DFT results

| formula | space group | system | method | remark | result |
|---|---|---|---|---|---|
| GaAlN2 (gallium aluminum nitride) | #156 | (11-20) slab, 4.7 Å film | HSE06@PBE | - | ionization energy 6.3 eV |
| Pt3S2Se4 | #12 | - | GGA-PBE | doubtful: it includes the strain energy of another functional's geometry | ΔH_f -0.3 eV per atom |
| MoB | I41/amd | (110) surface, 4.4 Å film | r²SCAN | - | WF 4.7 eV |
| SmMn2Si2 (samarium manganese silicide) | #139 | Mo incorporated on the Mn sublattice (Mo_Mn), under -3% of biaxial strain in the (001) plane (on the ordered crystal's own axes), 25% Mo | GGA-PBEsol | - | a-axis length 3.762 angstrom; lattice parameter c 10.97 angstrom; average distance from the dopant site to its 4 nearest neighbors 2.460 angstrom; volume change per atom 2.567 % |
| YScInN3 (yttrium scandium indium nitride) | #156 | (11-20) slab, 10.1 Å film | BLYP | - | ionization energy 3.2 eV |
| ZnTi4As4Se | #139 | - | GGA-PBEsol | - | a-axis length 8.738 angstrom; lattice parameter c 5.072 angstrom; calculated density 5.450 g/cm³; mean nearest-neighbour distance 2.500 angstrom; closest atom–atom distance 2.495 angstrom |
| Si4GeC3 | #215 | - | GGA-PBE | - | a-axis length 4.684 angstrom |
| TiMoS4 (titanium molybdenum sulfide) | #8 | - | LDA | - | cell volume per atom 17 Å^3/atom |